DFT results

Q: What does PBEsol+DMFT give for Fe2Rh3Pt2Ni (Pmm2)?
A: The largest long-lived d-shell local moment in the paramagnetic state is 2.426 μ_B and the maximum equal-time d-shell moment is 2.732 μ_B.